Calculated properties

## CaThF6 (P-6m2)
r²SCAN0 results
heat of formation: -4.40 eV/atom

## TlV2S4 (Imm2)
DFT (r2SCAN) results
heat of formation: -0.99 eV/atom

## CuSnF6 (P-1)
DFT (r2SCAN) results
heat of formation: -2.38 eV/atom

## Li3SmTl4 (Pmma)
DFT (r2SCAN) results
heat of formation: -0.31 eV/atom

## RbEu2Ta3O10 (P4/mmm)
DFT (r2SCAN) results
heat of formation: -3.17 eV/atom

## B2P3 (Cm)
r²SCAN+rVV10 results
heat of formation: -0.37 eV/atom

## AuCdSi3As5 (P1)
DFT (r2SCAN) results
heat of formation: -0.08 eV/atom

## NaFeF3 (Cmcm)
r²SCAN+U results
heat of formation: -2.72 eV/atom

## ZrCo2Be2 (C2/m)
DFT (r2SCAN) results
heat of formation: -0.16 eV/atom

## BaTe2O7 (Imma)
DFT (r2SCAN) results
heat of formation: -1.48 eV/atom

## Zr5ZnGa2 (I4/mcm)
DFT (r2SCAN) results
heat of formation: -0.47 eV/atom

## Li2MgGeO4 (Pmn21)
DFT (r2SCAN) results
heat of formation: -2.36 eV/atom

## EuZr(BO3)2 (P21/m)
DFT (r2SCAN) results
heat of formation: -3.10 eV/atom

## LiAlW2O8 (P2)
DFT (r2SCAN) results
heat of formation: -2.51 eV/atom

## (PCl3)(POBr3) (P-1)
r²SCAN+D4 results
heat of formation: -0.85 eV/atom

## VRe4B3 (I4/mcm)
DFT (r2SCAN) results
heat of formation: -0.30 eV/atom